Computed values

Within r²SCAN with half a core hole, an O atom (neighbours Zn at 2.10 Å (which has 6 O), In at 2.11 Å (6 O), In at 2.20 Å (5 O), In at 2.28 Å (6 O)) in amorphous InGaZnO_x (In/Ga/Zn molar ratio 2/1/2) (defect-free, melt-quenched sample 4, broadened by 1 eV, energy scale aligned to the experimental peak of ZnO) (remark: not checked against measurements; a learned potential made the glass) is found to have an O K-edge absorption cross section at the 1st of 5 peaks of 0.95 Mb, an O K-edge absorption cross section at the 2nd of 5 peaks of 0.85 Mb, a σ_abs at the 3rd of 5 O K-edge peaks of 0.89 Mb, an O K-edge absorption cross section at the 4th of 5 peaks of 0.94 Mb and an O K-edge absorption cross section at the 5th of 5 peaks of 0.38 Mb. An O atom (of a hydroxyl; neighbours Zn at 2.03 Å (which has 5 O), In at 2.11 Å (6 O), Zn at 2.23 Å (6 O); H at 0.967 Å; 0.97 Å from the defect) at interstitial H (charge +1; as a hydroxyl; nearest metals Zn at 2.4 Å, In at 2.4 Å, Zn at 2.5 Å, Zn at 2.7 Å and Zn at 2.7 Å) in amorphous InGaZnO_x (In/Ga/Zn molar ratio 1/3/2) (broadening of 1 eV, energy axis shifted so the ZnO peak matches experiment) was studied in r²SCAN with a full core hole (remark: not checked against measurements; a learned potential made the glass), where its O K-edge absorption cross section at the 1st of 3 peaks equals 1.27 Mb, its O K-edge absorption cross section at the 2nd of 3 peaks equals 0.99 Mb and its σ_abs at the 3rd of 3 O K-edge peaks equals 0.85 Mb. An O atom (neighbours Ga at 1.89 Å (which has 4 O), Ga at 1.90 Å (3 O), Zn at 2.05 Å (4 O), Zn at 2.37 Å (4 O); 2.36 Å from the defect) at an O vacancy (charge 0; the missing O was bonded to 1 In, 1 Ga and 2 Zn; nearest metals Ga at 1.7 Å, In at 1.9 Å, Zn at 2.4 Å, Zn at 2.9 Å and Zn at 2.9 Å) in amorphous InGaZnO_x (In/Ga/Zn molar ratio 3/1/2) (broadening of 1 eV, energy axis shifted so the ZnO peak matches experiment) was studied in LAK with a full core hole on r²SCAN geometries (remark: not checked against measurements; a learned potential made the glass; includes a lasting rearrangement of the glass), where its O K-edge absorption cross section at the 1st of 3 peaks equals 1.23 Mb, its O K-edge absorption cross section at the 2nd of 3 peaks equals 0.97 Mb and its σ_abs at the 3rd of 3 O K-edge peaks equals 0.38 Mb. Within r²SCAN with a full core hole, an O atom (neighbours In at 2.14 Å (which has 5 O), In at 2.18 Å (6 O), In at 2.29 Å (4 O), In at 2.34 Å (6 O); 2.76 Å from the defect) at an O vacancy (charge 0; the missing O was bonded to 3 In; nearest metals In at 1.7 Å, In at 2.0 Å, In at 2.1 Å, In at 3.7 Å and In at 3.7 Å) in amorphous indium gallium oxide with an atomic In:Ga ratio of 3:1 (broadening of 1 eV, energy axis shifted so the ZnO peak matches experiment) (remark: not checked against measurements; a learned potential made the glass; the structure isn't a minimum in HSE06; it may ionize in a larger cell) is found to have an O K-edge absorption cross section at the 1st of 3 peaks of 1.12 Mb, an O K-edge absorption cross section at the 2nd of 3 peaks of 0.81 Mb and a σ_abs at the 3rd of 3 O K-edge peaks of 0.71 Mb.